Computed values

Compound; Theory; Remark; Defect segregation energy with respect to bulk TaN (negative = bound) [eV]
diffusion of the pair of substitutional Cl and a vacancy on N sites along the (10-12) twin boundary in WC-type TaN; RPBE; "not checked against measurements; not relaxed in its magnetic state"; -4.28